According to a mean-field microkinetic model on RPBE//rev-vdW-DF2 (worse than guessing on published processes), thermal atomic layer deposition of molybdenum on Mo(110) from bis(cyclopentadienyl)molybdenum dihydride followed by O3 and then H2 (doses: 10 Pa for 2 s then 100 Pa for 10 s then 100 Pa for 10 s, with 5 s purges) (remark: this model missed its lab check; the model has no sink for the precursor's carbon, so any that stays limits growth; saturation is unsure, as dense layers rebuild the surface) has a bottom of the ALD process temperature window, scan of 50–400 °C of 300 °C.
At the r2SCAN+rVV10 level, polar orthorhombic ZrO2 whose cation sites are 3.12% Y and 3.12% Sc, with 1.56% of the O sites vacant to compensate (stress-free, one quasi-random Zr30YScO63 cell, uniform polarization reversal through the tetragonal structure) shows a transition-state volume per cation of 34.05 Å^3 and a theoretical band gap (at the transition state) of 4.12 eV.
At the HSE06 level, an interstitial platinum atom in α-alumina (in its lowest form at each charge) (remark: the supercell may bias an open shell's anisotropy; not checked against measurements) shows a (+1/0) charge transition level above the VBM at -1.5% hydrostatic volume change of 4.074 eV, a (+1/0) charge transition level above the VBM at +1.5% hydrostatic volume change of 3.912 eV, a thermodynamic transition level ε(+1/0) relative to the valence band maximum under -2% biaxial strain in the (001) plane of 3.970 eV, a thermodynamic transition level ε(+1/0) relative to the valence band maximum under +2% biaxial strain in the (001) plane of 3.734 eV, a Fermi level above E_V at which the stable charge state changes between +1 and 0, for the lowest-energy defect orientation at -1% strain under uniaxial stress along [100] of 4.005 eV and a Fermi level above E_V at which the stable charge state changes between +1 and 0, for the lowest-energy defect orientation at +1% strain under uniaxial stress along [100] of 3.964 eV.
At the r2SCAN on r2SCAN+rVV10 geometries level, an N atom (in C10H23MoN3; bonded to C and Mo; accepting an H bond from O; one of 2 alike) of the adsorbed product of the step O-Mo(NtBu)2(NMe2)* + O → O-Mo(NtBu)2(NMeCH2)* + OH (earlier: Mo(NtBu)2(NMe2)2 binds at O-H and loses NMe2 as HNMe2) on α-cristobalite SiO2(101) with 4.9 Q³ silanols/nm² (coverage 0.61 per nm²) (remark: the product may have lower forms) shows a net Bader charge of the nitrogen atom in the ground state of -1.16 e, a final-state Bader charge of N, including the core-hole charge of -1.10 e, an extra electrons in the adsorbate's Bader volumes with the core hole relative to the ground state (overestimate of charge transfer) of 0.18 and an initial-state N 1s CLS range over like atoms (max − min) of 0.07 eV.